Task: estimate the r2SCAN+rVV10 result for the (100) facet of Al4NiLa2Ge2 (I4/mmm) (film thickness 4.2 Å).
Answer: surface energy 1.32 J/m²

Q: What does PET-OMAD-S+D3(BJ) (machine-learned potential) give for a neutral H interstitial in Mg2Cd2S3Se (Cmmm) (32-atom cell, from the pure elements)?
A: The formation energy is 0.93 eV.

Q: What does optB88-vdW give for Ir4Ca3Ge4 (I-43m)?
A: The density of states within about 0.4 eV of the Fermi level is 0.422 states/eV per atom.

Q: What does r2SCAN+rVV10 give for Pd-site Mn (MnPd) in Ni6PdPt (P4/mmm) (1 of 4 replaced) (remark: doubtful: it includes the strain energy of another functional's geometry)?
A: The substitution energy is -0.87 eV.

Q: What does DFT (PBEsol) give for Co-site Ru (RuCo) in AgCo (R-3m) (1 of 16 replaced)?
A: The substitution energy is 0.28 eV.

Task: estimate the SOGGA result for Ti5TaN6 (C2/m).
Answer: density of states within about 0.4 eV of the Fermi level 0.431 states/eV per atom

Q: What does HSE06 hybrid DFT give for the (110) facet of AlNiS2 (I-42d) (film thickness 3.7 Å) (remark: doubtful: it includes the strain energy of another functional's geometry)?
A: The surface energy is 0.29 J/m².

Task: estimate the HSE06 hybrid DFT result for Sn6AsTe3S2 (C2/m).
Answer: density of states within about 0.4 eV of the Fermi level 0.275 states/eV per atom

Q: What does HSE06 hybrid DFT give for the (100) facet of Li2RbF3 (I4/mmm) (film thickness 5.8 Å)?
A: The surface energy is 0.39 J/m².

Q: What does DFT (PBEsol) give for SnNbY (P4/nmm)?
A: The lowest optical phonon at the zone centre (negative if imaginary) is 82.96 cm⁻¹.

Task: estimate the DFT (PBEsol) result for Rh-site Si (SiRh) in Rh3W (P6_3/mmc) (1 of 18 replaced) (remark: doubtful).
Answer: substitution energy -0.10 eV

Task: estimate the DFT (PBEsol) result for a neutral Ga-on-Co antisite in Zr4CoGa (P4/mcc) (24-atom cell, from the pure elements).
Answer: formation energy -0.46 eV

Task: estimate the DFT (PBEsol) result for the (100) facet of CuSr2 (I4/mcm) (film thickness 11.4 Å) (remark: doubtful: the cells may differ in a second way, such as a distortion that only some of them made, so their differences needn't come from the stated change).
Answer: work function 2.49 eV

Q: What does r2SCAN meta-GGA give for the (10-11) facet of Hf2S (P6_3/mmc) (film thickness 8.4 Å)?
A: The mean distance to the nearest neighbour is 2.583 Å, the distance between the film's outermost nuclei is 7.352 Å and the shortest distance between two atoms is 2.547 Å.

Q: What does MACE-MPA-0 (machine-learned potential) give for Be4SeO7 (R3) (remark: doubtful: the cell and its end members may not have kept one structure)?
A: The energy of mixing from BeO2 and BeSe2 in the Pa-3 structure is -10.71 meV/atom.

Task: estimate the HSE06 hybrid DFT result for Ti3Ge (Cmcm) (remark: doubtful: it includes the strain energy of another functional's geometry).
Answer: formation energy -0.47 eV per atom

Q: What does DFT (PBEsol) give for a neutral vacant Cs site (VCs) in AgRbCsSb (P2_1/m) (supercell of 32 atoms)?
A: The net spin moment of the cell is 0.998 μB and the largest spin moment on one atom is 0.059 μB.

Task: estimate the SevenNet-l3i5 (machine-learned potential) result for AuPtFe2 (P4/mmm).
Answer: shear modulus (Hill average) 71.41 GPa, Young's modulus (Hill average) 196.3 GPa, elastic constant C11 384.4 GPa, elastic constant C12 166.0 GPa, elastic constant C13 221.4 GPa and elastic constant C33 366.7 GPa

Q: What does HSE06 hybrid DFT give for the (11-20) surface of Sc6TeO12 (R-3) (9.2 Å film)?
A: The calculated band gap is 4.66 eV.

Task: estimate the r2SCAN meta-GGA result for VNbCu2O6 (R3).
Answer: volume 10.6 Å³ per atom

Q: What does DFT (PBEsol) give for Zr substituting for Hf in C14 HfMn2 (P63/mmc) (1 in 12) (remark: doubtful: the cells may be in different spin or electronic states, so their differences needn't come from the stated change)?
A: The substitution energy is 0.21 eV.

Q: What does DFT (PBEsol) give for ZnCd2BeS4 (R3m)?
A: The volume is 20.6 Å³ per atom.

Task: estimate the r2SCAN meta-GGA result for SnAl2Sr3Ge (Imm2).
Answer: lattice constant a 4.364 Å, lattice constant b 4.935 Å and lattice constant c 19.60 Å

Task: estimate the r2SCAN+SOC result for a neutral vacant Nb site (VNb) (site 5 of 5) in ordered Ta0.125Nb0.875As0.125P0.875 (P2) (supercell of 32 atoms).
Answer: density of states within about 0.4 eV of the Fermi level 0.387 states/eV per atom

Task: estimate the r2SCAN meta-GGA result for a two-dimensional crystal of SnNiTiS3.
Answer: work function 4.01 eV

Q: What does BLYP give for a neutral Ni antisite on the Ag site (NiAg) in Al5AgNi4 (P4/mmm) (supercell of 40 atoms)?
A: The density of states within about 0.4 eV of the Fermi level is 0.362 states/eV per atom.

Q: What does DFT (PBEsol) give for the (11-20) facet of ordered W0.25Mo0.75Ru (P-6m2) (film thickness 5.5 Å)?
A: The work function is 4.46 eV.

Q: What does DFT (PBEsol) give for the (10-10) facet of MnK2GeF6 (R-3) (film thickness 5.2 Å)?
A: The surface energy is 0.22 J/m².

Q: What does DFT (PBEsol) give for Ga2Cs2As2O (C2/m)?
A: The bulk modulus is 30 GPa.

Task: estimate the r2SCAN meta-GGA result for the (101) facet of Bi2NiZr4 (I4/mcm) (film thickness 9.2 Å).
Answer: surface energy 1.41 J/m²

Q: What does r2SCAN+SOC give for a neutral vacant Ge site (VGe) (6-fold site) in PtIrGe2 (P2_1/m) (supercell of 32 atoms)?
A: The density of states within about 0.4 eV of the Fermi level is 0.321 states/eV per atom.

Q: What does r2SCAN meta-GGA give for a neutral C interstitial (C_i) in CoIr4 (C2/m) (30-atom host supercell, Co-rich regime)?
A: The formation energy is 1.81 eV.